Formula	Symmetry	System	Method	Remark	Result
Pb₂ZrTiO₆ (PZT 50/50)	No. 160	W interstitial	HSE	a lower state may be missing; a further charge may be stable; this method missed its lab check	highest stable charge 6 e; lowest stable charge -2 e
InAl7N8	Cm	Er on Al's site, an ordered alloy, on the 2a site with 4 N neighbours at a mean 1.91 Å	DD-RSH-CAM	a further charge may be stable	highest stable charge 1 e; lowest stable charge 0.00 e
h-boron nitride	-	Pt interstitial	r²SCAN+rVV10 with HSE06 band edges	a lower state may be missing; a charge may not be stable	highest stable charge 2 e
romarchite (stannous oxide)	-	Na dopant on a Sn site	r²SCAN+rVV10 with HSE06 band edges	this method missed its lab check	highest stable charge 0.00 e; lowest stable charge -1 e